Computed values

crystal  system  method  remark  result
reaction N2H4* → 2 NH2* on Rh(111) precovered with 1.3 hfac per nm²  1.57 nm² cell, hfac: hexafluoroacetylacetonate  r2SCAN+rVV10//rev-vdW-DF2  not checked against measurements; the slab's lower magnetic state isn't used  energy of reaction with all species adsorbed separately -1.28 eV
decomposition of adsorbed acetylacetonate into CH$_3$CCHC(CH$_3$)O* and O* on Al-terminated NiAl(100)  acac: acetylacetonate  rev-vdW-DF2  not checked against measurements  energy of reaction with all species adsorbed separately -0.98 eV
Si(100)-(2×1), with one F on each dimer atom  etch step (*Si)SnF3 → *SiF + SnF2(g) (SnF2 leaving; once the site has reacted with 2 F2; Sn in place of the reacting Si atom), 1.18 nm² cell  HSE06-D3(BJ)//r2SCAN+rVV10  r2SCAN+rVV10 missed its lab check on desorption; may include the relief of strain in an etched pit  ΔE$_{rxn}$ (to separated products) 0.15 eV; desorption energy of the gas-phase product 0.96 eV
Pt(1,5-cyclooctadiene)* → Pt* + 1,5-cyclooctadiene* on the Pt(111) surface  cod: 1,5-cyclooctadiene  r2SCAN+rVV10//rev-vdW-DF2  this method puts whole depositions too far uphill  energy of reaction with all species adsorbed separately 0.93 eV
step Al(CH$_3$)$_2$ClI* + ZrI$_3$* → Zr(CH$_3$)I$_3$* + Al(CH$_3$)ClI* on ZrAl$_3$(110) (D0_23 structure, Al-terminated)  -  RPBE//rev-vdW-DF2  this method puts whole depositions too far uphill  energy of reaction with all species adsorbed separately -0.30 eV
reaction Ni(EtCp)* → Ni* + (EtCp)* on Ni/Si-terminated NiSi(010) (axes b < a < c)  -  RPBE//rev-vdW-DF2  this method puts whole depositions too far uphill  energy of reaction with all species adsorbed separately -0.16 eV
CH$_3$CNCH$_2$* dissociation to CH$_3$CNCH* + H* on the CoSi$_2$(110) surface exposing both Co and Si  -  rev-vdW-DF2  not checked against measurements  energy of reaction with all species adsorbed separately 0.36 eV
(001)-(2×1) surface of Si with a Ge surface layer one atom thick, clean away from the reaction site  reaction GeCl3* → GeCl2* + Cl* (decomposition of an adsorbed fragment; the group's Cl moves to a surface Ge atom that is two bonds from its site, and its Ge atom bonds to a surface Ge atom that is two bonds from its site) at the two atoms of one dimer (Ge-GeCl3 and Ge-Cl), 2.36 nm² simulation cell  HSE06-D3(BJ)//r2SCAN+rVV10  not checked against measurements; a state with two lone dangling bonds may have a lower, spin-polarized form  reaction energy -0.12 eV
dissociation of Mo(NH$_2$)(CO)$_4$* into Mo(NH$_2$)(CO)$_3$* and CO* on Mo/N-terminated β-Mo$_2$N(001)  -  r2SCAN+rVV10//rev-vdW-DF2  this method puts whole depositions too far uphill; a ligand is bound by another atom than usual  energy of reaction with all species adsorbed separately 0.12 eV
scission of surface-bound Al(CH$_3$)$_2$Cl$_2$ into surface-bound Al(CH$_3$)Cl$_2$ and CH$_3$ on the Al/Ru termination of RuAl(110)  -  RPBE//rev-vdW-DF2  this method puts whole depositions too far uphill; a bond is so stretched that an adsorbate may be little more than its pieces  energy of reaction with all species adsorbed separately -0.59 eV
bare Ge(111), with adatoms and rest atoms (2×2)  etch step F2(g) → 2 F (each on 1 Ge) (F2 breaking its F-F bond), lateral cell size: 1.66 nm²  RPBE//r2SCAN+rVV10  not checked against measurements  ΔE (separated reactants → product) -6.45 eV
reaction Hf(cyclo[C(CH2)CHCHCHCH])(CH3O)(MeCp)(CH3)* → Hf(CH3O)(MeCp)(CH3)* + cyclo[C(CH2)CHCHCHCH]* on Hf/N-terminated HfN(100)  -  RPBE//rev-vdW-DF2  this method puts whole depositions too far uphill; an adsorbate's ring lies on the surface, and has nearly left its metal  energy of reaction with all species adsorbed separately -0.58 eV
reaction Al(iPr-amd)(CH3)* → Al(iPr-amd)* + CH3* on Al/Cu-terminated θ-CuAl2(101)  iPr-amd: N,N'-diisopropylacetamidinate  r2SCAN+rVV10//rev-vdW-DF2  this method puts whole depositions too far uphill  energy of reaction with all species adsorbed separately 0.41 eV
reaction SiCH3* + H* → CH4* + Si* on Si-terminated tetragonal MoSi2(112) precovered with 14.5 O per nm²  periodic surface cell of 1.24 square nanometres  r2SCAN+rVV10//rev-vdW-DF2  not checked against measurements; the surface itself rearranges; the layer rearranges into a higher form than its reference, and a lower one may exist; the layer has a lower arrangement that the search missed; may include a further rebuilding of the surface  energy of reaction with all species adsorbed separately 0.13 eV
dissociation of adsorbed ScCl$_3$ to adsorbed ScCl$_2$ and Cl on Sc/Si-terminated ScSi(010) (unit cell with c < a < b)  -  RPBE//rev-vdW-DF2  this method puts whole depositions too far uphill  energy of reaction with all species adsorbed separately 0.51 eV
elementary step Si$_3$H$_8$* → SiH$_3$SiH$_2$SiH$_2$* + H* on the Si termination of NbSi$_2$(10-12) at 6.5 nm⁻² Br precoverage  periodic surface cell of 1.53 square nanometres  RPBE//rev-vdW-DF2  not checked against measurements; the surface itself rearranges; an adsorbed state may be short-lived  energy of reaction with all species adsorbed separately 0.56 eV
reaction Ir(C2H4)2(Cp)* + O* → Ir(cyclo[CCHCHCHCH])(C2H4)2* + OH* on Ir(100)  -  r2SCAN+rVV10//rev-vdW-DF2  this method puts whole depositions too far uphill; an adsorbate's ring lies on the surface, and has nearly left its metal  energy of reaction with all species adsorbed separately -3.83 eV
hydroxylated wurtzite ZnO(0001), with 5.6 bridging OH per nm²  reaction OH* + N2H4 → NHNH2* + H2O (surface group's replacement), 1.08 nm² cell  RPBE//r2SCAN+rVV10  not checked against measurements; the polar slab has an unscreened field  reaction energy for the lowest-energy site found, between separated reactants and separated products -0.20 eV
bixbyite-structure In$_2$O$_3$(111) surface hydroxylated with 3.4 bridge-bonded OH per nm²  reaction O-InMe2* + O3 → O-InMe(OOOMe)* (oxidant's insertion; following O-H* + InMe3 → O-InMe2* + CH4; the grafted In is bonded to one O and one OH of the surface), 1.78 nm² simulation cell  r2SCAN+rVV10  not checked against measurements  reaction energy ΔE, separated reactants → product -3.12 eV
CO$_2$* → CO* + O* on Al/Cu-terminated η2-CuAl(001) (axes b < c < a)  -  RPBE//rev-vdW-DF2  not checked against measurements  energy of reaction with all species adsorbed separately 0.07 eV
4H-SiC(0001), with one H on each top Si atom  etch step (*C)3Si• + SF4(g) → (*C)3SiF + SF3(g) (the dangling bond taking F from SF4), 0.98 nm² cell  r2SCAN+rVV10  not checked against measurements; a structure isn't fully relaxed; on the hexagonally stacked one of this polytype's two terraces  net energy change from isolated reactants to isolated products -2.56 eV; desorption energy of the gas-phase product 0.24 eV
elementary step *AlH(N(CH$_3$)$_3$) → *AlH + *N(CH$_3$)$_3$ on the Al termination of Ni$_2$Al$_3$(10-11)  -  optB88-vdW//rev-vdW-DF2  this method puts whole depositions too far uphill  energy of reaction with all species adsorbed separately -0.18 eV
hydroxylated rutile SnO$_2$(110) with 4.7 on-top OH and 4.7 bridging OH per square nanometre  reaction O-Sn(tBu)(NMe2)2* + H2O → O-Sn(tBu)(NMe2)(OH)* + HNMe2 (co-reactant's ligand exchange; following O-H* + Sn(tBu)(NMe2)3 → O-Sn(tBu)(NMe2)2* + HNMe2; the grafted Sn is bonded to one O of the surface), 1.29 nm² simulation cell  RPBE//r2SCAN+rVV10  not checked against measurements; other bonds change too; sensitive to the slab's thickness  E(separated products) − E(separated reactants) -0.80 eV; reaction energy excluding product desorption (separated reactants to adsorbed products) -0.22 eV; product desorption energy -0.58 eV
CH$_2$OH* dissociation to HCHO* + H* on the Ti$_5$Si$_3$(0001) surface exposing both Si and Ti  -  r2SCAN+rVV10//rev-vdW-DF2  not checked against measurements; run without spin, with rev-vdW-DF2's change with spin added; the program warned about an electronic state  energy of reaction with all species adsorbed separately -1.92 eV